compound & symmetry & case & theory & remark & result \\
\hline
silicon (Si) & Fd3̄m, cubic & vacancy Frank partial, Burgers vector 1/3⟨111⟩, line along ⟨110⟩, fault plane (111), core structure: 5/7 ring, with every atom fourfold, dipole array with cores 16 Å apart & dielectric-dependent r2SCAN hybrid on r2SCAN geometries & not checked against measurements & E_core + Eel + ESF per unit length of dislocation 1.164 eV/Å \\
Ru(tmm)(CO)3 adsorbed on Ru(0001) precovered with 5.0 O per nm² & - & 1.59 nm² cell, tmm: trimethylenemethane & rev-vdW-DF2 & - & shortest adsorbate-surface Ru-Ru bond length 2.71 angstrom; minimum adsorbate–surface C–Ru distance 1.99 angstrom; longest Ru-C bond length in the adsorbate 2.24 angstrom; longest C-C bond length in the adsorbate 1.49 angstrom; longest C-O bond length in the adsorbate 1.21 angstrom \\
gas-phase ion-pair formation e⁻ + SiH2(NEtMe) → SiH2⁻ + NEtMe⁺ (rearranged) + e⁻ & - & - & PBE0-D3(BJ)//ωB97X-D3(BJ) & not checked against measurements & Eth (thermochemical, 0 K) 7.07 eV \\
an extra In atom in amorphous Ta2O5 & - & charge +2, mean over cells' lowest sites & r2SCAN & this method missed its lab check; a learned potential made the glass & d_min(In–X), X = any neighbouring atom 2.17 angstrom \\
the reaction 2 RuH2(PF3)4(g) + 6 SiH3Cl(g) → Ru2Si3(s) + 8 PF3(g) + 3 SiCl2(g) + 11 H2(g) & - & - & optB88-vdW//rev-vdW-DF2 & this method missed its lab check, putting depositions too far uphill & reaction energy (electronic) 5.06 eV; reaction free energy ΔG(T = 200 °C, pi = 1 bar for each gas) -4.91 eV; reaction free energy ΔG(T = 300 °C, pi = 1 bar for each gas) -6.78 eV; reaction free energy ΔG(T = 400 °C, pi = 1 bar for each gas) -8.63 eV \\
amorphous multicomponent oxide with In, Ga and Zn cations in a mole ratio of 4:1:1 & - & O atom (bonded to 2 In and 1 Ga; 3.71 Å from the defect) at an O vacancy holding two H (charge +2; as one H on metal and a hydroxyl; the missing O was bonded to 3 In and 1 Zn; nearest metals Zn at 1.9 Å, In at 2.1 Å, In at 2.2 Å, In at 2.4 Å and In at 3.6 Å) & HSE06 on r2SCAN geometries & such values missed their lab check; a learned potential made the glass & ¹⁷O quadrupolar coupling constant C_Q 5.18 MHz \\
the gas-phase reaction As(OMe)3 + NH3 → As(NH2)(OMe)2 + MeOH & - & - & PBE0-D3(BJ) & not checked against measurements; the barrier from the reactants' complex may be much higher & single-step enthalpy barrier at 298 K from separated reactants 114.7 kJ/mol; entropic term ΔS‡ of the one-step barrier at 298 K and 1 bar, measured from separated reactants -167 J/(mol K) \\
gas-phase reaction B(nPr)Cl2 → BHCl2 + propene & - & - & transition-state theory on ωB97M-V//PBE0-D3(BJ) & not checked against measurements & log10 k∞ (s⁻¹) at 200 °C -4.7; log10 k∞ (s⁻¹) at 300 °C -1.6; log10 k∞ (s⁻¹) at 400 °C 0.6 \\
gas-phase ion-pair formation e⁻ + Hf(MeCp)Me(OMe) → Hf(MeCp)Me⁺ + OCH3⁻ + e⁻ & - & - & PBE0-D3(BJ)//ωB97X-D3(BJ) & not checked against measurements & Eth (thermochemical, 0 K) 9.53 eV \\
titanium trialuminide (TiAl₃) & I4/mmm, tetragonal & boron trapped by the aluminum vacancy, most stable of the nonequivalent Al vacancy sites & RPBE on rescaled r2SCAN geometries & not checked against measurements & log₁₀ cv for 50% B trapping at 100 °C (cv in vacancies per host atom) -22.7; log₁₀ cv for 50% B trapping at 400 °C (cv in vacancies per host atom) -13.2; log₁₀ cv for 50% B trapping at 800 °C (cv in vacancies per host atom) -8.8 \\
sinoite (disilicon dinitride oxide) & - & O-vacancy pair (ON–VSi), charge -2, spin 1/2, about C1 symmetry, nucleus: Si with 3 N at 1.64 to 1.77 Å and 1 O at 1.65 Å, 3.08 Å from the atom with the most spin & HSE06 & the isotropic part lacks core polarization & ²⁹Si isotropic hf coupling (Axx + Ayy + Azz)/3 10.3 MHz; ²⁹Si anisotropic hyperfine parameter b (with A∥ = a + 2b) 0.51 MHz \\
substitutional H on the O site in the TiN(001)/m-ZrO₂(010)/TiN(001) MIM stack, O-rich by 5.5 per nm² & - & distance to the outermost electrode plane 10.0 Å, interface 1, in ZrO₂ (monoclinic), coordination 3 Zr, sheet density 9.2×10¹³ cm⁻² & r2SCAN & one site in one model & equilibrium defect charge state at the electrode's Fermi level 1 e; number of electrons donated to the metal gate by the defect, Bader partitioning 0.36; net atomic charge of H from Bader analysis -0.63 e; shortest bond length of the H atom, to Zr 2.13 angstrom \\
Zr2NiP2 & P63/mmc & r2SCAN structure & r2SCAN & - & ρλ along the a axis at constant λ 42.0 ×10⁻¹⁶ Ω m²; ρλ along the c axis at constant λ 48.4 ×10⁻¹⁶ Ω m²; resistivity-mean free path product ρλ in the constant-λ approximation (from the orientationally averaged conductivity) 43.9 ×10⁻¹⁶ Ω m² \\
gallium nitride (GaN) & - & F-vacancy pair (FN–VGa), charge +1, spin 1, about Cs symmetry, nucleus: Ga with 4 N at 1.87 to 1.98 Å, 4.68 Å from the atom with the most spin & r2SCAN on HSE06 geometries & the ground state is unsure; the isotropic part lacks core polarization; in a test radical the isotropic part was over 25% off the all-electron value & ⁶⁹Ga isotropic hyperfine coupling -18.2 MHz; anisotropic part (A∥ − a_iso)/2 of the ⁶⁹Ga hyperfine interaction 1.01 MHz \\
Mn diffusion along the Σ3 (111)[1-10] symmetric tilt grain boundary in fcc Cu & - & - & r2SCAN & this method missed its lab check & Em of the Mn–vacancy complex on Cu sites, ∥ [11̄0] 0.73 eV; Em of the Mn–vacancy complex on Cu sites, ∥ [112̄] 0.73 eV \\
gaseous RhCl4 & - & name: rhodium tetrachloride & B2GP-PLYP-D3(BJ)//ωB97X-D3(BJ) & - & electronic spin-state splitting E_quartet − E_doublet 0.29 eV \\
α-quartz silica & P3₂21, trigonal & interstitial Cu (Cuᵢ), charge +2, spin 1/2, about C1 symmetry, nucleus: O with 2 Si at 1.68 to 1.69 Å and 1 Cu at 1.89 Å, 1.89 Å from the atom with the most spin, mean of 2 alike & HSE06 & - & isotropic ¹⁷O hyperfine constant A_iso -29.3 MHz; uniaxial hyperfine constant b of the oxygen-17 nucleus (A∥ = a + 2b) -10.8 MHz; nuclear quadrupole coupling constant of ¹⁷O 5.41 MHz; asymmetry of the EFG tensor 0.48; local spin population from Voronoi analysis 0.055 electrons; PAW-sphere s spin population of the atom 0.004 electrons \\
(CH₃)₃CNH₂* decomposition to CH₃C(CH₃)CH₃* and NH₂* over the N-terminated (101̄1) facet of epsilon-TaN & - & - & r2SCAN+rVV10//rev-vdW-DF2 & not checked against measurements & reaction energy relative to isolated adsorbed species, without coadsorbate interactions -1.14 eV \\
a Si vacancy near the interface of SiO2 on the polar faces of 4H-SiC & - & 3.8 Å into the 4H-SiC from interface 2, the C face, (000-1), of 4H-SiC against SiO2, at a site bonded to 4 C & HSE06 & one site in one model; this method missed its lab check & Franck–Condon level for -1 → -2 above the valence band top of 4H-SiC 2.81 eV; lattice relaxation energy following the vertical -1 → -2 transition 0.37 eV; Franck–Condon level for -2 → -1 above the valence band top of 4H-SiC 2.08 eV; lattice relaxation energy following the vertical -2 → -1 transition 0.36 eV; configuration coordinate displacement ΔQ for the -1/-2 transition 1.0 amu^½ Å \\
gas-phase dissociative ionization e⁻ + AuMe(PF3) → AuMe + PF3⁺ + 2 e⁻ & - & - & PBE0-D3(BJ)//ωB97X-D3(BJ) & not checked against measurements & Eth (thermochemical, 0 K) 12.70 eV \\
amorphous In-Ga-Zn oxide (In:Ga:Zn = 3:1:1) & - & In atom (bonded to 6 O at 2.11 to 2.29 Å), defect-free, quenched sample 4 & r2SCAN & such values missed their lab check, which had only other elements; a learned potential made the glass & QCC C_Q for In-115 130 MHz; asymmetry ηQ of the quadrupole coupling tensor 0.89 \\
gas-phase GaF₃ + SiH₂Cl₂ ligand-exchange product complex before dissociation into GaClF₂ and SiH₂ClF & - & multiplicity = 1 & ωB97X-D3(BJ) & - & r_Ga–F (bond cleaved in the reaction) 2.09 angstrom; Ga–F Mayer BO (bond cleaved in the reaction) 0.28; r_Si–Cl (bond cleaved in the reaction) 4.59 angstrom; Si–Cl Mayer BO (bond cleaved in the reaction) 0.00; Ga-Cl internuclear distance for the bond formed in going from reactants to products 2.10 angstrom; Mayer bond order of the new Ga–Cl bond made by the reaction 1.18 \\
Br_P in single-layer phosphorene without substrate & - & - & r2SCAN+rVV10 & - & equilibrium charge state at midgap 0.00 e \\
gas-phase dissociation GaMeBr⁺ → GaMe + Br⁺ & - & - & ωB97M-V//ωB97X-D3(BJ) & not checked against measurements & D(0 K) 7.10 eV \\
IGZO (InGaZnO₄) & P2/m, monoclinic & Sn-vacancy pair (SnGa–VO), row-ordered Ga/Zn, charge state +1, at the O site coordinated by 2 Ga (1.88–2.15 Å) and 2 Zn (1.97 Å) & r2SCAN & - & avg. Bader charge (2 O sites, 3.2 Å from defect center) -1.28 e; avg. Bader charge (2 O sites, 3.4 Å from defect center) -1.30 e; avg. Bader charge (2 Ga sites, 3.5 Å from defect center) 1.92 e; net Bader charge of one oxygen atom located 4.5 Å from the centre of the defect -1.30 e \\
InCuPt₂ & P4/mmm, tetragonal & no grain boundaries, completely diffuse surface scattering, orientation average & RPBE + a Boltzmann size-effect model & not checked against measurements; its bulk resistivity comes from a calculation that missed its lab check & resistivity at 295 K for a film thickness of 5 nm 24.9 μΩ·cm; resistivity at 295 K for a film thickness of 10 nm 17.7 μΩ·cm; resistivity at 295 K for a film thickness of 20 nm 13.6 μΩ·cm; resistivity at 295 K for a film thickness of 50 nm 11.0 μΩ·cm \\
gas-phase reaction AlH2(NEt2) → AlH + HNEt2 & - & - & PBE0-D3(BJ) & - & imaginary frequency of the transition state (absolute value) 1410 cm-1; d(Al-H) of the breaking bond in the transition state 1.693 angstrom; d(Al-N) of the breaking bond in the transition state 1.912 angstrom; internuclear distance of the partially formed N-H bond in the activated complex 1.491 angstrom \\
corundum (alumina) & - & interstitial Fe (Feᵢ), charge 0, spin 1, about S6 symmetry, nucleus: Al with 6 O at 1.85 to 1.98 Å, 2.79 Å from the atom with the most spin, mean of 6 alike & HSE06 & - & ²⁷Al quadrupolar coupling constant 1.84 MHz; asymmetry of the EFG tensor 0.79; local spin population from Voronoi analysis -0.003 electrons; site-projected net spin of p character (PAW sphere) -0.001 electrons; d contribution to the site's PAW-sphere spin magnetisation -0.001 electrons \\
W on Ga's site with added F near the interface of amorphous SiO2 on amorphous InGaZnO4 (model 2) & - & 2.5 Å into the amorphous InGaZnO4 from interface 1 & HSE06 & one site in one model & total spin magnetic moment (q = +1) 1 μ_B; maximum on-site spin moment from Hirshfeld partitioning, on W, charge state +1 0.77 μ_B \\
monolayer MoS2, with one top S in 16 missing & - & etch step SF6(g) → F (on 3 Mo) + SF5 (near the surface, with no covalent bond to it), where the SF5 is held as an anion (SF6 breaking its S-F bond), cell area 1.40 nm² & r2SCAN+rVV10 & not checked against measurements & energy barrier from the adsorbed reactants to the transition state 0.91 eV; energy of the transition state with respect to the infinitely separated reactants 0.61 eV; reverse activation energy 1.67 eV; overall forward barrier (maximum energy rise between any two states in reaction order) 0.91 eV \\
fluorosilicate glass (SiOF) with 7 atomic percent fluorine (model composition Si₃₆F₈O₆₈) & - & reaction Si-F + HBr → Si-Br + HF of one molecule with one Si-F bond, bond with the minimum transition-state energy among those sampled & r2SCAN+rVV10 & barely checked against measurements; the glass is a bond-switching model; probably about 0.2 eV too low, to judge by coupled cluster on molecules & ΔE‡ relative to the molecule's lowest minimum beside the bond 1.81 eV \\
non-crystalline In-Zn oxide of metal composition In:Zn = 1:1 & - & O atom (bonded to 2 In and 1 Zn; 2.86 Å from the defect) at an O vacancy (charge 0; the missing O was bonded to 2 In and 1 Zn; nearest metals In at 1.7 Å, Zn at 2.0 Å, In at 2.2 Å, In at 3.1 Å and Zn at 3.8 Å) & r2SCAN & not checked against measurements; a learned potential made the glass; with the core hole its sign may differ & initial-state ΔBE(O 1s) vs. the O mean in the defect-free film -0.20 eV; initial-state O 1s core-level shift (CLS) from the same atom's binding energy in the pristine structure 0.12 eV \\